First-principles data

hydroxylated monoclinic HfO2(-111), with 2.3 terminal OH and 2.3 bridging OH per nm², then modified (OH replaced by F: 4.6 per nm²), recoil ejection of HfF from the surface, kick along the outward normal to the group HfF as a whole with ligands that it shared with its neighbours, which has 5 Hf-O, 1 Hf-F and 1 F-Hf bonds to the surface and whose Hf lies 1.19 Å below the highest atom, 1.31 nm² cell at 0 K by RPBE on r²SCAN geometries (remark: not checked against measurements) => unrelaxed binding energy of HfF (cost of removal as a neutral unit, all atoms fixed) 19.40 eV
H/Si(110) (initially one H atop each surface Si) with 9.6 × 10¹⁴ cm⁻² of the H replaced by F, recoil ejection of SiF from the surface, SiF with 3 Si-Si bonds to the surface given a translational kick straight out along the normal, its Si starting 1.34 Å under the highest atom, in a 1.25 nm² cell at 0 K by RPBE on r²SCAN geometries (remark: the same calculation in r2SCAN missed its lab check on differences between elements' cohesive energies) => unrelaxed binding energy of SiF (cost of removal as a neutral unit, all atoms fixed) 5.46 eV
initially clean Mo(110) with 7.2 Cl atoms added per nm², recoil ejection of MoCl from the surface, MoCl kicked as a unit along the outward surface normal, shared ligands included, bound by 10 Mo-Mo, 1 Mo-Cl and 2 Cl-Mo bonds, Mo 1.90 Å below the topmost atom, 0.84 nm² supercell, T = 0 K by r²SCAN+rVV10 on r²SCAN geometries (remark: the same calculation in r2SCAN missed its lab check on differences between elements' cohesive energies) => unrelaxed binding energy of MoCl (cost of removal as a neutral unit, all atoms fixed) 8.76 eV